Simulation summary

At the r2SCAN+rVV10 level, the cesium thallium mercury bromide Cs3TlHg2Br8 [P-3m1, #164] shows a mean Bader basin volume (Cs) of 43.1 Å³, a mean Bader basin volume (Tl) of 28.7 Å³, a mean Bader basin volume (Hg) of 26.8 Å³ and a mean Bader basin volume (Br) of 43.3 Å³.